Computed values

Task: estimate the SevenNet-0 (machine-learned potential) result for TaNbIr6 (P-6m2) (+3% biaxial strain in the (0001) plane).
Answer: energy relative to the unstrained cell 18.22 meV/atom and mean in-plane stress, positive in tension 6.066 GPa

Q: What does DFT-HSE06 give for Ga4Si3GeO14 (R-3m, #166)?
A: The volume is 8.9 Å³/atom.

Task: estimate the MVS result for HfCo2Sn (P42/mmc, #131) (ferromagnetically ordered) (remark: doubtful).
Answer: net magnetic moment 0.50 μB/atom
In the lab, HfCo2Sn (Fm-3m) shows a saturation moment per atom of 0.388 μB (at 4.2 or 5 K).

Task: estimate the r²SCAN+D3(BJ) result for kesterite Cu2ZnGeS4 (I-4).
Answer: hole mass (harmonic mean over directions) 0.457 m_e

Task: estimate the vdW-DF result for Sr6Ga2O (Fm-3m, #225).
Answer: theoretical band gap 0.00 eV

Q: What does WC give for Cd3MgS2Te2 (R3m, #160)?
A: The formation energy is -0.58 eV/atom.

Task: estimate the DFT-r2SCAN result for LaTa2Ge2 (I4/mmm, #139) ((100) in-plane biaxial strain of -0.75%).
Answer: lattice constant c 12.13 Å, density 10.43 g/cm³, mean distance to the nearest neighbour 2.755 Å, shortest distance from La to its first shell of neighbours 3.192 Å, longest distance from La to its first shell of neighbours 3.192 Å and strain normal to the (100) plane 0.924 %

Task: estimate the rev-vdW-DF2 result for PdPbS4 (P2/m).
Answer: formation energy -0.23 eV/atom

Q: What does SG4 give for Li3AuS2 (R32, #155)?
A: The formation energy is -0.74 eV/atom.

Task: estimate the HSE12s result for In2Ga2PSb3 (R-3m) (remark: doubtful).
Answer: density of states within about 0.2 eV of the Fermi level 0.411 states/eV per atom

Task: estimate the DFT-r2SCAN result for MoIrNi (P21/m, #11) ((001) in-plane biaxial strain of -0.5%).
Answer: lattice constant a 4.588 Å, lattice constant b 4.290 Å, lattice constant c 4.657 Å, density 14.41 g/cm³, mean distance to the nearest neighbour 2.585 Å and shortest distance from Ni to its first shell of neighbours 2.575 Å

Task: estimate the HISS result for NiPd4In (Cmmm, #65) (remark: doubtful: it relaxed to a cell whose proportions differ from the given one's by over 8%).
Answer: volume 15.2 Å³/atom

Q: What does PET-OMAD-S (machine-learned potential) give for Ag2CaSiS4 (Pmn21, #31)?
A: The formation energy is -0.83 eV/atom.

Task: estimate the DFT-PBEsol result for Fe2Co2Pd3 (R3m, #160) ((0001) in-plane biaxial strain of +1.6%).
Answer: density of states within about 0.2 eV of the Fermi level 1.036 states/eV per atom, spin polarisation near the Fermi level -65.19 %, largest spin moment on one atom 2.875 μB, energy relative to the unstrained cell 4.143 meV/atom and mean in-plane stress, positive in tension 3.295 GPa

Q: What does DFT-HSE06 give for BaMoBiO6 (P312, #149) (at the lattice parameters of BaMoSbO6)?
A: The theoretical band gap is 0.00 eV.

Task: estimate the SOGGA result for BaAuGa2 (Cmcm, #63).
Answer: density of states within about 0.2 eV of the Fermi level 0.393 states/eV per atom

Task: estimate the SevenNet-l3i5 (machine-learned potential) result for UPdSb2 (P4/nmm, #129).
Answer: formation energy -0.43 eV/atom

Q: What does rVV10 give for C3H3N7Se3 (P-1, #2)?
A: The formation energy is 0.32 eV/atom.

Q: What does r²SCAN+rVV10 give for Cr2S3Se (P3m1, #156) ((0001) in-plane biaxial strain of +1%)?
A: The volume is 17.3 Å³/atom.

Q: What does DFT-PBEsol give for Y6Al2O (Fm-3m)?
A: The formation energy is -0.86 eV/atom.

Q: What does SCAN give for Si4CSn3 (Pmm2)?
A: The density of states within about 0.2 eV of the Fermi level is 0.118 states/eV per atom.

Task: estimate the DFT-r2SCAN result for CoAu3In4 (P-3m1).
Answer: formation energy -0.14 eV/atom

Q: What does WC give for Ru5Au (P4/mmm) (on the lattice of Pt5Au)?
A: The density of states within about 0.2 eV of the Fermi level is 1.256 states/eV per atom.

Q: What does HSE06+D3(BJ) give for Hf2TiTe6 (C2/m, #12) ((100) in-plane biaxial strain of +2%)?
A: The theoretical band gap is 0.00 eV.